Simulation summary

solid W(acac)(OMe)3O, molecular crystal, space group P21/c, 4 formula units per primitive cell / rev-vdW-DF2 (remark: this method missed its lab check on differences between like compounds; probably too high, as the crystal has no thermal expansion or disorder) / ΔS_sub(298 K, 1 bar) 243 J/(mol K)
solid Ni(C4H7N2O2)2 (C4H7N2O2 has SMILES CC(=N[O-])C(C)=NO), molecular crystal, space group C2/c / rev-vdW-DF2 (remark: this method missed its lab check on differences between like compounds; probably too high, as the crystal has no thermal expansion or disorder; the crystal has an imaginary mode) / ΔS_sub(298 K, 1 bar) 220 J/(mol K)
solid Mo(C5H5)(CF3)(CO)3 (CF3 has SMILES F[C-](F)F), molecular crystal, space group P1, 1 formula unit per primitive cell / rev-vdW-DF2 (remark: this method missed its lab check on differences between like compounds; probably too high, as the crystal has no thermal expansion or disorder) / ΔS_sub(298 K, 1 bar) 204 J/(mol K)
solid Ru(C5H4Me)(CO)2Cl, molecular crystal, space group P21/c, 4 formula units per primitive cell / rev-vdW-DF2 (remark: this method missed its lab check on differences between like compounds; probably too high, as the crystal has no thermal expansion or disorder) / ΔS_sub(298 K, 1 bar) 201 J/(mol K)